Computed values

r²SCAN predicts that the a fault with a vector of about [0 -0.5 0.33], which began as the Mo-rich antiphase boundary on (0 0 1) with displacement vector 1/3[0 0 1] in C11b MoSi2 (remark: not checked against measurements; it slid to another displacement vector as it relaxed) has an APB energy, Si-rich limit (μ_Si of elemental Si) of 1.989 J m⁻².
GGA-PBEsol gives the Al-rich antiphase boundary on (1 0 0) with displacement vector 1/2[1 -1 1] in CsCl-type IrAl (remark: not checked against measurements) an APB energy, Al-rich limit (μ_Al of elemental Al) of 0.672 J m⁻².
RPBE gives the antiphase boundary on (0 1 1) with displacement vector 1/2[1 0 0] in fluorite CoSi2 (remark: not checked against measurements) an excess energy per unit area of the APB of 0.344 J m⁻².
RPBE predicts that the (3 1 0) anti-phase boundary with a 1/2[1 -1 1] shift in CsCl-structured ScAl (remark: not checked against measurements) has an excess energy per unit area of the APB of 0.595 J m⁻².
GGA-PBEsol gives the a fault with a vector of about [0.63 -0.63 0.5], which began as the antiphase boundary on (1 1 0) with displacement vector 1/2[1 -1 1] in CsCl-type RuAl (remark: not checked against measurements; it slid to another displacement vector as it relaxed) an excess energy per unit area of the APB of 0.595 J m⁻².
RPBE predicts that the Os-rich antiphase boundary on (1 1 1) with displacement vector 1/2[1 -1 1] in CsCl-type OsAl (remark: not checked against measurements) has an APB energy, Al-rich limit (μ_Al of elemental Al) of 1.497 J m⁻².
RPBE predicts that the Al-rich antiphase boundary on (1 1 1) with displacement vector 1/2[1 -1 1] in CsCl-type NiAl (remark: not checked against measurements) has an APB energy, Al-rich limit (μ_Al of elemental Al) of 0.297 J m⁻².
r²SCAN predicts that the a fault with a vector of about [0.25 -0.5 0.25], which began as the Al-rich antiphase boundary on (1 0 1) with displacement vector 1/2[1 -1 0] in L12 Al3Lu (remark: not checked against measurements; it slid to another displacement vector as it relaxed) has an APB energy, Al-rich limit (μ_Al of elemental Al) of 0.366 J m⁻².
GGA-PBEsol gives the antiphase boundary on (1 1 1) with displacement vector 1/2[1 -1 0] in L12 Al3Sc (remark: not checked against measurements) an excess energy per unit area of the APB of 0.559 J m⁻².
RPBE predicts that the Rh-rich (1 1 1) antiphase boundary with displacement vector 1/2[1 -1 1] in CsCl-type RhAl (remark: not checked against measurements) has an APB energy, Al-rich limit (μ_Al of elemental Al) of 2.765 J m⁻².
RPBE predicts that the antiphase boundary on (1 1 0) with displacement vector 1/2[1 -1 0] in L12 Al3Li (remark: not checked against measurements) has an excess energy per unit area of the APB of 0.123 J m⁻².
GGA-PBEsol predicts that the antiphase boundary on (0 0 1) with displacement vector 1/2[1 0 0] in fluorite NiSi2 (remark: not checked against measurements) has an excess energy per unit area of the APB of 1.009 J m⁻².